{"compound": "Ti2Cr", "space_group": "Cmcm, orthorhombic", "system": "uniaxial strain ε = -2.4% along [010]", "method": "DFT (r2SCAN)", "longest Ti bond length in the first coordination shell [Å]": 3.092, "mean strain normal to the load axis [%]": 0.790}
{"compound": "C54 titanium disilicide", "system": "ε_biax = -1.6% in the (100) plane", "method": "DFT (r2SCAN)", "longest Ti bond length in the first coordination shell [Å]": 2.743, "ε_⊥ (normal to the (100) plane) [%]": 0.501}